| formula | space group | case | theory | remark | engineering shear strain at the peak stress [%] |
|---|---|---|---|---|---|
| zirconium boride (ZrB₂) | P6/mmm | AlB₂ prototype, fully relaxed shear in the (112̄2)[112̄3̄] slip system | PBEsol | not checked against measurements; in r2SCAN an instability sets in before the peak | 35 |
| W | Im3̄m | under (110)[11̄1] shear, all other stress components relaxed | PBEsol | not checked against measurements | 17.5 |
| Rh | Fm3̄m | under (001)[100] shear, all other stress components relaxed | PBEsol | not checked against measurements | 14 |
| Ta | Im3̄m | under (112)[1̄1̄1] shear, all other stress components relaxed | r2SCAN | not checked against measurements; in r2SCAN an instability sets in before the peak | 19.1 |
| RuAl | Pm-3m | in shear on (123) along [11-1], other stresses relaxed | r2SCAN | not checked against measurements; run without spin, though a magnetic state lies lower at the highest stress; in r2SCAN an instability sets in before the peak | 26 |
| lithium tantalum oxide (LiTaO₃) | R3c | LiNbO₃ prototype, fully relaxed shear in the (112̄0)[11̄00] slip system | RPBE | not checked against measurements; in r2SCAN an instability sets in before the peak | 13 |
| AlN | P63mc | wurtzite structure, in shear on (11-22) along [11-2-3], other stresses relaxed | PBEsol | not checked against measurements | 14 |
| C | P6₃/mmc | graphitic phase, sheared on the (0001) plane in the [21̄1̄0] direction, remaining stresses zero | rev-vdW-DF2 | not checked against measurements; so low a stress is rough, and there may be a later peak | 8.8 |
| Si | Fd3̄m | under (111)[11̄0] shear, all other stress components relaxed | PBEsol | not checked against measurements | 24.5 |
| magnesium oxide (MgO) | Fm3̄m | under (001)[100] shear, all other stress components relaxed | PBEsol | not checked against measurements | 24.5 |
| Cu | Fm3̄m | under (001)[100] shear, all other stress components relaxed | PBEsol | not checked against measurements | 11.2 |
| Au | Fm-3m | in shear on (111) along [-1-12], other stresses relaxed | RPBE | not checked against measurements; in r2SCAN an instability sets in before the peak | 16.2 |
| Mo | Im3̄m | under (110)[001] shear, all other stress components relaxed | r2SCAN | not checked against measurements | 31.5 |
| cadmium telluride (CdTe) | F4̄3m | under (111)[11̄0] shear, all other stress components relaxed | r2SCAN | not checked against measurements | 38.5 |
| Ge | Fd3̄m | under (111)[11̄0] shear, all other stress components relaxed | r2SCAN | not checked against measurements | 24.5 |
| gallium oxide (Ga₂O₃) | C2/m | β-Ga₂O₃ prototype, setting b < c < a, β = 104°, shear in the (100)[001̄] slip system, other σij = 0 | PBEsol | not checked against measurements | 21.9 |
| Ru | P63/mmc | in shear on (10-10) along [0001], other stresses relaxed | RPBE | not checked against measurements | 13.4 |
| SiC | P6₃mc | 4H polytype, pure shear stress on the (112̄2) plane in the [112̄3̄] direction | PBEsol | not checked against measurements | 29.8 |
| tungsten silicide (WSi₂) | I4/mmm | C11b phase, pure shear stress on the (011) plane in the [100] direction | RPBE | not checked against measurements; in r2SCAN an instability sets in before the peak | 17.5 |
| CeO2 | Fm-3m | fluorite-type structure, in shear on (111) along [11-2], other stresses relaxed | PBEsol | not checked against measurements; in r2SCAN an instability sets in before the peak | 28 |
| Al | Fm-3m | in shear on (111) along [-1-12], other stresses relaxed | RPBE | not checked against measurements; in r2SCAN an instability sets in before the peak | 22.4 |
| zinc oxide (ZnO) | P6₃mc | hexagonal wurtzite, shear plane (112̄2), shear direction [112̄3̄], cell otherwise free to deform | PBEsol | not checked against measurements | 16.4 |
| Ir | Fm-3m | in shear on (111) along [11-2], other stresses relaxed | r2SCAN | not checked against measurements; in r2SCAN an instability sets in before the peak | 15 |
| gallium arsenide (GaAs) | F4̄3m | under (110)[11̄0] shear, all other stress components relaxed | RPBE | not checked against measurements; another distortion may set in much earlier | 35 |